DFT results

WMoSi2C4 (P3m1) by DFT-PBEsol → cell volume per atom 11.4 Å³ per atom